Computed values

Within transition-state theory on optB88-vdW//r2SCAN+rVV10, the reaction O-H* + MoCl5 → O-MoCl4* + HCl at a full inhibitor layer of bis(dimethylamino)dimethylsilane (bound by SiMe2(NMe2)2 + H* → SiC4H12N* + C2H7N; 1.7 per nm²), less one molecule per cell, on amorphous HfO2 with 6.7 OH per nm² (1.19 nm² cell, gas at 10 Pa) (remark: not checked against measurements; an unconfirmed saddle; one patch of a glass that a learned potential made; with estimated vibrations) is found to have a log10 of the rate constant of the reverse reaction in s⁻¹ at 400 °C of 9.7 and a log10 of the reaction probability at 400 °C of 0.0.